First-principles data

| compound | space group | theory | remark | hole mass (harmonic mean over directions) [m_e] |
|---|---|---|---|---|
| AuCuGa2O4 | P-6m2 | DFT-PBEsol | doubtful: the gap is so narrow that the bands may be inverted | 0.408 |
| half-Heusler HfIrSb | - | DFT-r2SCAN | - | 0.286 |